crystal; space group; case; theory; theoretical Eg (direct) [eV]
Sn5STe4; Imm2; +1.5% biaxial strain in the (100) plane; HSE06; 0.499
Pb3MgSe2Te2; R3m; -; LDA; 0.694